First-principles data

Within DFT-r2SCAN, the V_B–H complex in hafnium diboride (P6/mmm) (hydrogen with 1 B in its first coordination shell) is found to have a ħω_min of the three H normal modes (frozen host) of 40 meV, a H vibrational energy ħω (middle of three modes, frozen host lattice) of 89 meV and a highest vibrational mode energy ħω of H (host atoms fixed) of 240 meV.